Calculated properties

We ran optB88-vdW//r2SCAN+rVV10 on bis(diethylamino)silane adsorbed on a full inhibitor layer of (dimethylamino)trimethylsilane (bound by SiMe3(NMe2) → SiC5H14N* + ½ H2; 2.0 per nm²) on bare (110) face of molybdenum (A = 1.54 nm² per cell) (remark: not checked against measurements) and found that its molecular adsorption energy, E(surface + molecule) − E(surface) − E(molecule) is -0.78 eV. When the reaction Ti(NH2)CpCl2* → Ti(NH2)CpCl* + Cl* on N/Ti-terminated TiN(100) is calculated with rev-vdW-DF2 (remark: this method puts whole depositions too far uphill), the ΔE$_r$ (each adsorbed species calculated separately) is -0.17 eV. We ran CCSD(T)//ωB97X-D3(BJ) on the gas-phase ion-pair formation e⁻ + CrO2Br → CrO2⁺ + Br⁻ + e⁻ (remark: not checked against measurements; some of this molecule's thresholds have a large triples correction; spin-contaminated) and found that its E$_{th}$ (thermochemical, 0 K) is 9.19 eV. When La in place of Al at the 180° domain wall on (10-10) in wurtzite AlN (the zigzag inversion boundary IDB*, charge 0, one defect per 93 Å² of wall) is calculated with r2SCAN+rVV10, the shortest bond length of La at its most favourable position at the domain wall is 2.26 Å, the net atomic charge of La from Bader analysis, most stable site at the DW is 1.79 e, the shortest bond length of La in the energetically favoured domain is 2.26 Å and the Bader charge of La in its preferred domain is 1.79 e.